Calculations on a free-standing 0.44 nm diameter [111] nanowire of Pt (space group Fm-3m) (7 atoms per repeat) with r2SCAN on rescaled PBEsol geometries yield a Fermi-level DOS per atom of 0.791 states/(eV atom).
Calculations on Te at the O position in quartz (silica) (space group P3_221) (total magnetic moment 2 μB for q = +2 and 1 μB for q = +1, metastable configuration at q = +2) with HSE06 (remark: such values missed their lab check) yield an E(q = +2, Req of q = +1) − E(q = +2, Req of q = +2) of 2.25 eV and an E(q = +1, Req of q = +2) − E(q = +1, Req of q = +1) of 1.69 eV.
With r2SCAN+rVV10//rev-vdW-DF2, we obtain for the reaction MoCl2* → MoCl* + Cl* on Si-terminated hexagonal MoSi2(10-11) (remark: the same calculation in rev-vdW-DF2 missed its lab check; a bond is so stretched that an adsorbate may be little more than its pieces; the barrier may be too low, as DFT didn't follow the whole path; the barrier may be far too high, as the path may not begin at the reactant's lowest pose; the path may not begin at the reactant's pose) a barrier height from the adsorbed reactant to the transition state of 0.57 eV.
With r2SCAN, we obtain for zb-Al0.75Sc0.25N:B with B on 2.08% of cation sites (zero stress, one Al35Sc12BN48 special quasirandom structure (SQS)) (remark: the same calculation in HSE06 missed its lab check) a calculated Eg (counting any defect levels) of 3.21 eV.